When Ca3 Si4 (P63/m, #176) is calculated with HSE06 hybrid DFT, the calculated minimum vertical gap between the valence and conduction bands is 0.81 eV.
We ran r²SCAN+rVV10 on Au4 Ni1 S3 (P63/mmc, #194) and found that its magnetization M is 0.00 μ_B/atom.
We ran r²SCANh on Lu1 Ni1 O2 (P21/m, #11) (remark: the magnetic order is undecided) and found that its magnetization M is 0.25 μ_B/atom.
When Be1 Pt1 Se3 (Pnma, #62) is calculated with r²SCAN+rVV10, the E_f is -0.60 eV per atom.
When BaPt3Zn2P2 (P-3m1) is calculated with HSE06 hybrid DFT, the calculated Eg is 0.00 eV.
When Nb2CrZnB4 (Pmmm) is calculated with r2SCAN meta-GGA, the magnetization M is 0.00 μ_B/atom.
When Al2 Fe1 Ta1 (P-3m1, #164) is calculated with r2SCAN meta-GGA, the ρ_calc is 7.88 g/cm³, the energy relative to the most stable decomposition products is 193 meV per atom, the atomization energy per atom is 5.10 eV per atom and the electronic density of states at the Fermi level N(EF) is 0.42 per eV per atom.
When the (0001) surface of Hf2TaC2N (P63mc) is calculated with r2SCAN meta-GGA, the surface energy is 2.83 J/m2.
We ran HSE06 hybrid DFT on Zn3Be2SiP2Se4 (Cm) and found that its calculated Eg is 2.50 eV.
We ran r2SCAN meta-GGA on Ga1 Hf1 N2 (Pm, #6) and found that its cell volume per atom is 12.0 Å3/atom.
We ran r2SCAN meta-GGA on In1 Nb3 O6 (Cmcm, #63) and found that its ρ_calc is 5.11 g/cm³, its energy relative to the most stable decomposition products is 205 meV per atom, its atomization energy per atom is 6.18 eV per atom and its electronic density of states at the Fermi level N(EF) is 0.17 per eV per atom.
We ran r2SCAN meta-GGA on B4 Ru3 (R-3m, #166) and found that its ρ_calc is 8.60 g/cm³, its energy relative to the most stable decomposition products is 29 meV per atom, its atomization energy per atom is 6.57 eV per atom and its electronic density of states at the Fermi level N(EF) is 0.22 per eV per atom.
We ran r²SCAN+U on O4 Ru1 W1 (P21212, #18) and found that its modulus of rigidity is 137 GPa and its Young's modulus of elasticity is 348 GPa.
When Ir1 Mo1 O5 (P21/c, #14) is calculated with r²SCAN+rVV10, the E_f is -1.54 eV per atom.
We ran r²SCAN+rVV10 on molybdenum trisulphide (MoS3) (P1, #1) and found that its magnetization M is 0.00 μ_B/atom.
We ran r2SCAN meta-GGA on the (101) surface of Pt12(BF4)(PO4)(SO4)10 (P2) (remark: may be polar) and found that its surface energy is 0.89 J/m2.
We ran r2SCAN meta-GGA on B12 Ru3 V5(10-13) surface (P-6m2, #187) and found that its surface energy is 2.83 J/m2.
We ran HSE06 hybrid DFT on Li2Se (Pnma) and found that its calculated minimum vertical gap between the valence and conduction bands is 4.09 eV and its calculated Eg (with SOC) is 4.00 eV.
When LiTaNb2N4 (Pbcn) is calculated with r2SCAN meta-GGA, the cell volume per atom is 10.1 Å3/atom.
We ran r2SCAN meta-GGA on the (310) surface of NaWO3 (Pm-3m) and found that its surface energy is 1.24 J/m2.
We ran r2SCAN meta-GGA on Cu2 Rh1 Sc1 (P42/mmc, #131) and found that its magnetization M is 0.00 μ_B/atom.
We ran r2SCAN meta-GGA on Cu1 Te4 Y2 (Fd-3m, #227) and found that its E_f is -1.15 eV per atom.
We ran r²SCAN+rVV10 on NiPt2CuGe4 (P2/m) and found that its cell volume per atom is 15.7 Å3/atom.
When Mg3Au2Al5 (C2/c) is calculated with r2SCAN meta-GGA, the cell volume per atom is 18.6 Å3/atom.
When Dy2Pd3Sb4 (P4mm) (no spin) is calculated with r²SCAN+rVV10, the ρ_calc is 9.38 g/cm³ and the electronic density of states at the Fermi level N(EF) is 0.471 per eV per atom.
When Co1 Sn1 (R-3m, #166) is calculated with r2SCAN meta-GGA (remark: the magnetic order is undecided), the maximum local magnetic moment is 1.68 Bohr magnetons, the saturation magnetic polarisation Js is 0.45 T, the absolute DOS spin polarization at EF is 28 % and the ferromagnetic stabilization energy relative to the lowest competing magnetic order is -1 meV per magnetic atom.
When ferrous chromate (FeCrO4) (I41md, #109) is calculated with r²SCAN+U, the maximum local magnetic moment is 3.63 Bohr magnetons, the saturation magnetic polarisation Js is 1.21 T, the absolute DOS spin polarization at EF is 100 % and the ferromagnetic stabilization energy relative to the lowest competing magnetic order is 36 meV per magnetic atom.
We ran r²SCAN+rVV10 on Al3 C1 O2 (P3, #143) and found that its E_f is -1.84 eV per atom.
We ran r2SCAN meta-GGA on Al2 Au2 Sc1 (C2/m, #12) (spin polarisation off) and found that its ρ_calc is 9.31 g/cm³, its atomization energy per atom is 4.27 eV per atom and its electronic density of states at the Fermi level N(EF) is 0.334 per eV per atom.
When Ag2 O4 Sc1 Y1 (Pbcm, #57) is calculated with r2SCAN meta-GGA, the cell volume per atom is 15.1 Å3/atom.
When rutile magnesium difluoride is calculated with diffusion Monte Carlo on cohesion (with LDA's fixed nodes), the DMC atomization energy per atom is 4.98 eV per atom. Experiment gives it a cohesive energy of 336.82 kcal/mol, or 4.8686 eV per atom (single crystal, atomization enthalpy at 298.15 K).
When Ga1 La1 Mg1 Te4 (Ama2, #40) is calculated with DD-r²SCANH with spin-orbit coupling, the calculated Eg is 1.71 eV.